Calculated properties

| formula | method | remark | result |
|---|---|---|---|
| an O vacancy holding one H in amorphous In-Al oxide (In:Al = 2:1) | HSE | a learned potential made the glass; not checked against measurements | standard deviation across sites of the minimum activation energy for a single hop of H from a metal to a hydroxyl, in the +1 charge state 0.18 eV |
| a-In-Ga-Zn-O (In:Ga:Zn = 2:1:3) containing an F_i defect | HISS | a learned potential made the glass; not checked against measurements; a lower hop is often missed; one hop doesn't show how mobile it is | SD of the lowest hop barrier over sites, F hopping at charge -1 0.31 eV |
| H interstitial in low-density amorphous InGaZnO4 (4.75 g/cm³) | HISS | a learned potential made the glass; not checked against measurements; in r2SCAN it would probably ionise first at some sites; a larger cell would probably lower r2SCAN's barrier at some sites | standard deviation across sites of the minimum activation energy for a single hop of H from a metal to a hydroxyl, in the -1 charge state 0.41 eV |
| an O vacancy in amorphous In-Ga-Sn oxide (In:Ga:Sn = 1:1:1) | HSE06 (relaxed in HSE06) | a learned potential made the glass; not checked against measurements | σ of the lowest one-hop vacancy barrier over sites, charge +2 0.39 eV |
| O vacancy in amorphous In–W–Zn–O with a cation ratio In:W:Zn of 3:1:2 | HSE | a learned potential made the glass; not checked against measurements | σ of the lowest one-hop vacancy barrier over sites, charge +2 0.31 eV |
| O vacancy in amorphous In2O3 (in cells of 150 atoms) | HSE | a learned potential made the glass; not checked against measurements | σ of the lowest one-hop vacancy barrier over sites, charge +2 0.32 eV |
| V_O+H complex in a-InTaO with In:Ta = 5:1 | HSE | a learned potential made the glass; not checked against measurements; in r2SCAN it would probably ionise first at some sites | standard deviation over sites of the lowest single-hop migration barrier for H moving between metal atoms, charge state +1 0.54 eV; standard deviation across sites of the minimum activation energy for a single hop of H from a metal to a hydroxyl, in the +1 charge state 0.25 eV |